K3SmAc2S6 (space group C2/m) by r²SCAN+rVV10 (remark: 4f levels left out) → computed least direct gap 3.02 eV, computed band gap with spin-orbit coupling 2.87 eV, computed least direct gap with spin-orbit coupling 2.98 eV
Sr2Ti6O11N2 (space group Cm) by DFT (r2SCAN) → formation energy -3.1 eV per atom
MoCrGaC (space group P-6m2) by DFT (r2SCAN) → nearest neighbours (Cr–C) 2.00 Å, nearest neighbours (Mo–C) 2.13 Å, nearest neighbours (Cr–Ga) 2.69 Å, nearest neighbours (Mo–Ga) 2.75 Å
CuIn4SbS8 (space group R3m) by hybrid DFT (HSE06) → computed band gap 0.4 eV
Er2Cu2In (space group P4/mbm) by DFT (r2SCAN) → electrons per atom (filled shells, In 5p) 2.5, band centre from the Fermi level (filled shells, In 5p) -2.25 eV
Mg6Pt5Au (space group Cmmm) by DFT (r2SCAN) → mean Bader basin volume (Mg) 5.2 Å³, mean Bader basin volume (Pt) 26.4 Å³, mean Bader basin volume (Au) 25.8 Å³
Cs8As2Se (space group Immm) by hybrid DFT (HSE06) → computed least direct gap 1.32 eV, computed band gap with spin-orbit coupling 1.02 eV
YFe4Si2 (space group Pnnm) by DFT (r2SCAN) → bulk modulus 135 GPa
Ti3SnN2 (space group P6_3/mmc) by DFT (r2SCAN) → nearest neighbours (Ti–N) 2.09 Å, nearest neighbours (Ti–Sn) 2.92 Å
PtAu2Ga2Sn2 (space group C2/m), Sn-119 Mossbauer data by DFT (r2SCAN) → isomer shift against CaSnO3 or SnO2 (Sn) 2.26 mm/s, quadrupole splitting (Sn) -1.50 mm/s, field gradient Vzz (Sn) 17.9 ×10²¹ V/m², field gradient's asymmetry (Sn) 0.24
KCeAuS3 (space group Cmcm) by r²SCAN+rVV10 → mean Bader basin volume (K) 20.7 Å³, mean Bader basin volume (Ce) 18.1 Å³, mean Bader basin volume (Au) 22.7 Å³, mean Bader basin volume (S) 28.5 Å³
CsRb3Cr2O8 (space group P-3m1) by DFT (r2SCAN) → electrons per atom (filled shells, Cs 5p) 5.9, band centre from the valence band top (filled shells, Cs 5p) -6.35 eV, electrons per atom (filled shells, Rb 4p) 6.0, band centre from the valence band top (filled shells, Rb 4p) -8.76 eV, electrons per atom (filled shells, Cr 3d) 3.9, band centre from the valence band top (filled shells, Cr 3d) -3.18 eV
YPt4Ge12 (space group Im-3) by DFT (r2SCAN) → field gradient Vzz (Y) 0.00 ×10²¹ V/m², field gradient Vzz (Ge) 4.37 ×10²¹ V/m², field gradient's asymmetry (Ge) 0.44, quadrupole coupling size (Ge) 20.7 MHz, highest NQR line (Ge) 3.40 MHz
LiOsO2F2 (space group P2_1/c) by hybrid DFT (HSE06) → computed band gap 2.0 eV
CoS (space group P4/m) by r²SCAN shifted to the HSE06 gap → refractive index at long wavelengths 2.69, electronic permittivity 7.25, refractive index at 589 nm 3.17, birefringence at long wavelengths 0.093, birefringence at 589 nm 0.101, onset of direct absorption at 1 per μm 2.55 eV
Ti8CoCu3 (space group P4/mmm) by DFT (r2SCAN) → formation energy -0.1 eV per atom